Computed values

## orthorhombic SiSe₂
r2SCAN+rVV10 results
lattice thermal conductivity along a at 300 K by the Boltzmann equation in r2SCAN: 0.71 W/(m K)
lattice thermal conductivity along b at 300 K by the Boltzmann equation in r2SCAN: 0.81 W/(m K)
lattice thermal conductivity along c at 300 K by the Boltzmann equation in r2SCAN: 15.14 W/(m K)
free path beyond which half of the heat is carried at 300 K by the Boltzmann equation in r2SCAN: 20.5 nm
mean lattice thermal conductivity with one isotope of each element at 300 K by the Boltzmann equation in r2SCAN: 5.83 W/(m K)
share of the heat-carrying phonons' scattering that is by four-phonon collisions at 300 K by the Boltzmann equation in r2SCAN: 18.9 %